With HSE06, we obtain for a (101) film of CdO (about 10 Å thick, with Mg for the outermost Cd) an ionization energy of 6.2 eV.
Calculations on Au5Zn2Ga2 in #12 with MACE-MPA-0 (machine-learned potential) yield a lowest optical phonon at the zone centre (negative if imaginary) of 35.72 cm⁻¹.
Calculations on a neutral Ni vacancy (Vac_Ni) in SrVNiAs2 in #119 (25-atom cell) with PBEsol+DMFT yield a largest lasting moment of a d shell in the paramagnet of 0.999 μB and a largest instantaneous moment of a d shell of 2.129 μB.
With PBEsol, we obtain for the (001) surface of YCu3P2 in C2/m (6.3 Å film) a surface energy of 1.1 J/m².
Calculations on F substituting for O in a sheet of NiO2 (1 in 24) with r2SCAN+rVV10 (remark: doubtful) yield an ionization energy of 7.5 eV.
Calculations on SrAgAlGa5 in #99 with r2SCAN+SOC yield a volume of 20 Å³ per atom.
With r2SCAN, we obtain for neutral antisite As on the Sn sublattice (As_Sn) in Cd2Sn2AsSb3 in #5 (32-atom cell, from the pure elements) a formation energy of 1.0 eV.
Calculations on a Sn-on-Ge substitution (Sn_Ge) (site 2 of 2) in BeZnGe2N4 in #82 (1 in 10) with PBEsol yield a substitution energy of 1.1 eV.
Calculations on a La-on-Y substitution (La_Y) in Y2ScAlO6 in #14 (1 in 8) with HISS yield a calculated widest gap near the Fermi level of 7.250 eV and a calculated gap between filled and empty levels of 7.250 eV.
With r2SCAN, we obtain for a Ba-on-Sr substitution (Ba_Sr) in Sr2Mg5In3 in #21 (1 in 6) a substitution energy of -0.1 eV.
With r2SCAN+rVV10, we obtain for a neutral Se vacancy (V_Se) (site 1 of 5) in TaW3S3Se5 in #8 (24-atom cell) a mean outward shift of the defect site's first shell of neighbours of -0.056 Å and a largest shift of a host atom of 0.082 Å.
Calculations on the TiIr (010) surface in #63 (12.2 Å film) with r2SCAN yield a work function of 4.5 eV.
With HSE06, we obtain for a neutral P vacancy (site 4 of 4) in Ga2AlP2As in P1 (24-atom cell, from the pure elements) (remark: doubtful: it includes the strain energy of another functional's geometry) a formation energy of 3.7 eV.
Calculations on Y substituting for Nd in NdPt5 in P6/mmm (1 in 6) with r2SCAN yield a substitution energy of -0.1 eV.
Calculations on the MnFe2Co2 (010) surface in #69 (7.9 Å film) with r2SCAN yield a magnetic moment of 2.7 μB per atom.
Calculations on CaHgSn in #186 with PBEsol yield a calculated band gap of 0.0 eV.